Simulation summary

crystal  symmetry  theory  bulk modulus K [GPa]
ZnK2S2  Ibam, orthorhombic  r²SCAN+rVV10  31
Cr8Mg3SrF48  P-1, triclinic  r²SCAN+U+rVV10  21
Al4Fe3Mn  I4/mmm, tetragonal  r²SCAN  118
GaFe4Mn  P3m1, trigonal  r²SCAN  140
HfMn24Si7O32F16  Cm, monoclinic  r²SCAN+U  114
HoTiTaO6  P21/c  r²SCAN  175
VMnCoGa  P-43m  r²SCAN  96
Al3PdNb2  P6_3/mmc, hexagonal  r²SCAN  168
Rh4La2Sb3  Cmce, orthorhombic  r²SCAN  124
CdMg3Te4  P-43m, cubic  r²SCAN+rVV10  40
InCd2LiSe4  Cm, monoclinic  r²SCAN  41
La2Te  R-3m, rhombohedral  r²SCAN+rVV10  33